Calculated properties

We ran B2GP-PLYP-D3(BJ)//ωB97X-D3(BJ) on the loss of Cl⁻ from MoCl$_5$(OH) on gas-phase electron attachment to leave neutral MoCl$_4$(OH) (remark: not checked against measurements) and found that its 0 K thermochemical threshold energy is -1.93 eV.
We ran PBEsol on r2SCAN geometries on Cu migration by the vacancy mechanism in Ta4N3 (space group I4/mmm) (an ordered alloy, on Ta's site, paired with a vacancy of Ta) (remark: not checked against measurements; activation energies built on it missed their lab check) and found that its activation energy for migration within the (001) plane is 4.14 eV, its upper bound on the barrier to 3D long-range migration, E$_m$ is 4.72 eV and its highest transition-state energy among the impurity hops, referenced to the ground-state impurity–vacancy complex is 1.10 eV.
When a C atom (bonded to 3 H and C; C-C 1.52 Å; one of 2 alike) of gaseous 1,3-diisopropyltriazene (Htriaz) (isolated molecule) is calculated with HSE06 ΔSCF on r2SCAN+rVV10 geometries, the C 1s XPS binding energy on the vacuum scale with single-line experimental calibration is 290.22 eV and the C 1s CLS relative to C coordinated to 4 H in an isolated CH$_4$ molecule is -0.62 eV.
We ran rev-vdW-DF2 on the sublimation 1/2 Cu2(iPr-amd)2(s) → CuC8H17N2(g) (molecular solid crystallizing in C2/c, primitive cell containing 4 formula units) (remark: this method missed its lab check on differences between like compounds; probably too high, as the crystal has no thermal expansion or disorder; a very soft mode may overstate the entropy and pressure) and found that its entropy of sublimation at 298 K and 1 bar is 242 J/(mol K).
When the reaction Ir(EtCp)(chd)* → Ir(chd)* + (EtCp)* on Ir(111) precovered with 1.2 (EtCp) per nm² (1.61 nm² cell, chd: 1,3-cyclohexadiene) is calculated with r2SCAN+rVV10//rev-vdW-DF2 (remark: the same calculation in rev-vdW-DF2 missed its lab check on clean surfaces' barriers; any barrier to entering the layer is left out; DFT didn't follow the whole path; the saddle is mainly another motion than the bond's breaking), the E$_a$,app (from the gas-phase reactant) is -0.70 eV.
We ran CCSD(T)//ωB97X-D3(BJ) on the gas-phase dissociative ionization e⁻ + Hacac → acac + H⁺ + 2 e⁻ (parent molecule: acetylacetone (enol), acac: the neutral radical of the acetylacetonato ligand) and found that its 0 K thermochemical threshold energy is 17.65 eV.
We ran DD-RSH-CAM on the $\mathrm{As_{N}}$ defect in Al$_3$YN$_4$ (space group Cm) (ordered alloy, Wyckoff position 2a, coordinated by 4 Al at an average distance of 2.02 Å) and found that its shortest As–Al bond length, q = 0 is 2.43 Å and its arsenic displacement from the lattice site in the 0 charge state is 0.18 Å.
When HCOOH adsorbed on bare rutile SnO2(110) (coverage 0.78 per nm², intact) is calculated with rev-vdW-DF2//r2SCAN+rVV10 (remark: depends on the slab's thickness; at best metastable, as a reacted form is lower in r2SCAN+rVV10), the energy of adsorption, negative when adsorption is favorable is -1.20 eV.
We ran r2SCAN+rVV10 on the reaction Si-CH3 + H2O → Si-OH + CH4 of one molecule with one Si-CH3 bond in methylated silica glass (SiCOH) with three Si atoms for every two methyl groups (simulation cell Si$_{27}$C$_{18}$O$_{45}$H$_{54}$) (attack at the Si of one SiO3C1 unit, 1.84 Å bond taken as typical, leaving C attached to 3 H and 1 Si at 109°, 110° and 113° to this bond) (remark: the glass is a bond-switching model) and found that its calculated Γ-point band gap of the cell before the molecule is introduced is 6.12 eV, its calculated zone-centre energy gap of the cell before the neighbouring molecule reacts is 5.58 eV, its calculated Γ-point band gap of the cell at the transition state is 5.01 eV and its calculated band gap E$_g$ of the simulation cell (Γ point, product) is 6.18 eV.
When the Σ59 (7$\bar{1}$3)[11$\bar{2}$] symmetric tilt CSL boundary in Ag (fcc) is calculated with RPBE (remark: not checked against measurements), the work of separation is 0.91 J/m2.
When a Ga atom (neighbours O at 1.89, 1.90, 1.92 and 1.92 Å; nearest metal Zn at 2.88 Å; 1.65 Å from the defect) at an O vacancy (charge +1; the missing O was bonded to 1 In, 2 Ga and 1 Zn; nearest metals Ga at 1.7 Å, Zn at 1.9 Å, In at 2.5 Å, Ga at 2.7 Å and Ga at 3.0 Å) in amorphous indium gallium zinc oxide with an atomic ratio of In:Ga:Zn = 1:3:6 is calculated with LAK on r2SCAN geometries (remark: a learned potential made the glass; it may ionize in a larger cell; this form is never the stable one in HSE06), the s-projected atomic spin population (PAW sphere) is 0.021 electrons, the p-orbital spin population in the atom's PAW sphere is 0.017 electrons and the d-projected spin population within the atomic PAW sphere is 0.008 electrons.
We ran PBEsol on r2SCAN geometries on Rh interstitial in a-InGaZnO$_4$ (charge +3, Fermi level at the gap centre, ⟨lowest-energy site⟩ averaged over the simulation cells) (remark: not checked against measurements; a learned potential made the glass) and found that its insertion energy relative to bulk Rh is -0.46 eV and its formation energy with μ_Rh set to the energy of an isolated Rh atom is -7.14 eV.